Simulation summary

| formula | symmetry | functional | partial DOS of Sr 4d states at E_F per eV and Sr atom | partial DOS of Pd 4d states at E_F per eV and Pd atom | partial DOS of Cu 3d states at E_F per eV and Cu atom | partial DOS of Si 3p states at E_F per eV and Si atom |
|---|---|---|---|---|---|---|
| tetragonal Sr2PdCu4Si3 | P-4m2 | r2SCAN | 0.36 | 0.29 | 0.14 | 0.61 |